According to r²SCAN+U, NaFeO2 in P41212 has a shear modulus μ of 22 GPa and a tensile modulus of 61 GPa.
According to r²SCAN, In31VN32 in Pm-3m has a shear modulus μ of 109 GPa and a tensile modulus of 275 GPa.
At the r²SCAN level, RhSn11O24 in Pmmm shows a shear modulus μ of 95 GPa and a tensile modulus of 247 GPa.
At the r²SCAN level, Zr5Se8 in C2/m shows a shear modulus μ of 37 GPa and a tensile modulus of 92 GPa.
At the r²SCAN+rVV10 level, CsDy5S8 in C2/m shows a shear modulus μ of 24 GPa and a tensile modulus of 61 GPa.
At the r²SCAN+U level, CrSnAsO6 in P42nm shows a shear modulus μ of 120 GPa and a tensile modulus of 306 GPa.
At the GGA-PBEsol level, HfTi2Ge in Cmcm shows a shear modulus μ of 79 GPa and a tensile modulus of 198 GPa.
According to r²SCAN, NiSi3P4 in I-42m has a shear modulus μ of 70 GPa and a tensile modulus of 176 GPa.
According to r²SCAN, Na3Ba3Au2 in P-62m has a shear modulus μ of 6 GPa and a tensile modulus of 17 GPa.
At the r²SCAN level, ScPdGe in P-62m shows a shear modulus μ of 61 GPa and a tensile modulus of 159 GPa.
According to r²SCAN+rVV10, Cs2CaF4 in I4/mmm has a shear modulus μ of 17 GPa and a tensile modulus of 44 GPa.
According to r²SCAN, Rh3Sb2 in P-6m2 has a shear modulus μ of 43 GPa and a tensile modulus of 119 GPa.
According to r²SCAN+rVV10, Nb4FeSi in P4/mcc has a shear modulus μ of 100 GPa and a tensile modulus of 256 GPa.
According to r²SCAN, Sc2CoSi2 in C2/m has a shear modulus μ of 84 GPa and a tensile modulus of 205 GPa.
According to r²SCAN, NaInSn2 in P212121 has a shear modulus μ of 20 GPa and a tensile modulus of 51 GPa.
At the r²SCAN+rVV10 level, Hg24Cd7MoSe32 in Cm shows a shear modulus μ of 11 GPa and a tensile modulus of 29 GPa.
At the r²SCAN+rVV10 level, TlTaSe3 in Pnma shows a shear modulus μ of 17 GPa and a tensile modulus of 44 GPa.
According to r²SCAN+rVV10, half-Heusler ZrCoBi has a shear modulus μ of 72 GPa and a tensile modulus of 184 GPa.
At the r²SCAN level, Er2Mo3Si4 in P21/c shows a shear modulus μ of 108 GPa and a tensile modulus of 267 GPa.
At the r²SCAN level, perovskite YTiO3 in Pnma shows a shear modulus μ of 84 GPa and a tensile modulus of 219 GPa.
According to r²SCAN+U, VO(AsO4) in P4/n has a shear modulus μ of 38 GPa and a tensile modulus of 86 GPa.
According to r²SCAN+rVV10, La6Ga11TaO28 in C2 has a shear modulus μ of 43 GPa and a tensile modulus of 116 GPa.
According to r²SCAN+rVV10, AgCu2SbTe4 in I-42m has a shear modulus μ of 18 GPa and a tensile modulus of 48 GPa.
According to r²SCAN, LaPdCd2 in Cmcm has a shear modulus μ of 28 GPa and a tensile modulus of 74 GPa.